{"compound": "an O vacancy with added 2 H near the interface of Al2O3 on Ga-terminated GaAs(001)", "system": "0.1 Å into the amorphous Al2O3 from interface 1, the upper cation-terminated (001) face of GaAs against Al2O3", "method": "HISS", "remark": "one site in one model; one charge is only metastable; includes a wider rearrangement of the stack; the same calculation in HSE06 missed its lab check", "defect transition level (+2/+1) above E_V of GaAs [eV]": 1.91}